Computed values

Calculations on Ga₃AlMg₂O₈ (space group Cm, no. 8) with PBEsol yield a conduction-band effective mass of 0.28 m_0. With rev-vdW-DF2, we obtain for the (10-10) surface plane of Ag₃Au₂Y₃ (space group P-62m, no. 189) (film 19.1 angstroms in thickness) a theoretical electronic band gap of 0.00 eV. With PET-OMat-S+D3(BJ) (machine-learned potential), we obtain for a sheet of C3NH5Br (space group P-1) (2 layers) a cleavage energy of 0.24 J m⁻². With PET-MAD-S 1.6 (machine-learned potential), we obtain for In₂YN₃ (space group Immm, no. 71) a G_VRH of 93.99 GPa, an E_VRH of 235.8 GPa, a Poisson's ratio (Hill) of 0.254, a longitudinal wave velocity of the polycrystalline aggregate of 6.158 km s⁻¹, a polycrystalline transverse sound velocity of 3.535 km s⁻¹ and a θ_D^el of 493.8 K. With optB86b-vdW, we obtain for the (11-20) surface of LiAuH2 (space group R-3m) (11.0 Å film) (remark: doubtful: the k-points may have missed a band edge, or a crossing of bands) a theoretical electronic band gap of 1.07 eV. With r2SCAN+SOC, we obtain for a neutral As-on-Sb antisite (next to 4 Ga) in In2Ga5As2Sb5 (space group Imm2) (28-atom cell, from the pure elements) (remark: doubtful: it includes the strain energy of another functional's geometry) a formation enthalpy of -0.21 eV. With r2SCAN, we obtain for the (10-10) surface plane of ZnTi₃N (space group P6₃/mmc, no. 194) (film 4.9 angstroms in thickness) an E_vac − E_F of 4.30 eV. With r2SCAN, we obtain for a (110)-cut slab of ZnW₂Ti₃ (approximately 9 Å thick, with Zr on the outermost Ti sites) an E_vac − E_F of 4.20 eV. With LDA, we obtain for the (101) surface plane of ZrMgN₂ (space group I4₁/amd, no. 141) (film 12.0 angstroms in thickness) an ionization energy of 4.54 eV. With PBEsol, we obtain for the (100) surface plane of PbSr₄S₅ (space group I4/mmm, no. 139) (film 8.4 angstroms in thickness) a surface energy of 0.78 J m⁻². With PET-MAD-S 1.6 (machine-learned potential), we obtain for Al₂Nb₃ (space group P4/mbm, no. 127) an elastic constant C44 of 120.9 GPa, a Poisson's ratio (Hill) of 0.240, a longitudinal wave velocity of the polycrystalline aggregate of 6.448 km s⁻¹, a polycrystalline transverse sound velocity of 3.773 km s⁻¹ and a θ_D^el of 483.5 K. Calculations on AlCu₃Nb₂ (space group P6₃/mmc, no. 194) with HSE06 yield an electronic DOS in a window of about ±0.4 eV centered on the Fermi energy of 0.550 states/eV per atom, a degree of spin polarisation around E_F of -45.96 % and a maximum local spin moment of 0.701 μ_B. With PBEsol, we obtain for Ti substituting for Nb in HfTaNb (space group P3m1) (1 in 9) an electronic DOS in a window of about ±0.4 eV centered on the Fermi energy of 1.259 states/eV per atom. With r2SCAN, we obtain for a Sn atom occupying a Zn lattice site (Sn_Zn) in Al₆Zn₂Ag₃ (space group R-3m, no. 166) (1/8 substitution) an a-axis lattice constant of 2.918 angstrom, a unit cell dimension c of 73.04 angstrom, an average nearest-neighbor distance at the 12-coordinate dopant site of 2.896 angstrom and a volume change per atom of 1.731 %. With r2SCAN, we obtain for a neutral P antisite on the Ni site (P_Ni) in Ni₄MgP₂ (space group P4₂/mnm, no. 136) (28-atom supercell) an average outward displacement of the defect's nearest neighbors of 0.086 angstrom and a largest displacement of a host atom of 0.100 angstrom. With MS0, we obtain for Cu₂MoTi₅ (space group I4/mmm, no. 139) (remark: doubtful: it includes the strain energy of another functional's geometry) a ΔE_f of -0.07 eV/atom.